{"formula": "OH-terminated α-cristobalite SiO2(101) bearing 4.9 single Si–OH groups per square nanometer", "case": "O atom (in C2H5Cl2HfO2; bonded to H, C and Hf) of the adsorbed product of the step O-HfCl3* + glycol → O-HfCl2(OCH2CH2OH)* + HCl (earlier: HfCl4 binds at O-H and loses Cl as HCl), 0.61 nm⁻² coverage", "xc": "PBEsol ΔSCF on r²SCAN+rVV10 geometries", "remark": "its lab check passed, but had no case like this; the product may have lower forms", "core-level O 1s binding energy (from the vacuum level of the adsorbate-free surface, calibrated to one measured line) [eV]": 540.24, "core-level O 1s binding-energy shift (relative to the substrate's own line) [eV]": 2.29}
{"formula": "OH-terminated m-HfO2(-111) (terminal OH: 2.3 nm⁻², bridging OH: 2.3 nm⁻²)", "case": "surface O atom (bonded to 3 Hf, and to Hf of the adsorbate; 1.2 Å below the adsorbate-free surface's top heavy atom) beside the adsorbed product of the step (O)2Hf(NMe2)2* + H2O → (O)2Hf(NMe2)(OH)* + HNMe2 (earlier: Hf(NMe2)4 binds at O-H and loses NMe2 as HNMe2, then the grafted group loses NMe2 as HNMe2 to another O-H), 0.76 nm⁻² coverage", "xc": "HSE06 ΔSCF on r²SCAN+rVV10 geometries", "remark": "its lab check passed, but had no case like this; the product may have lower forms", "core-level O 1s binding energy (from the vacuum level of the adsorbate-free surface, calibrated to one measured line) [eV]": 535.17, "core-level O 1s binding-energy shift (relative to the substrate's own line) [eV]": -0.03}
{"formula": "clean (0001)-oriented α-Al2O3 surface", "case": "surface O atom (bonded to 3 Al, and to P of the adsorbate; level with the adsorbate-free surface's top heavy atom; one of 3 alike) beside reacted PCl3 (split into P (on O) and 3 × Cl (on Al)), 0.73 nm⁻² coverage", "xc": "HSE06 ΔSCF on r²SCAN+rVV10 geometries", "remark": "its lab check passed, but had no case like this; other products may be lower", "core-level O 1s binding energy (from the vacuum level of the adsorbate-free surface, calibrated to one measured line) [eV]": 537.27, "core-level O 1s binding-energy shift (relative to the substrate's own line) [eV]": 2.03}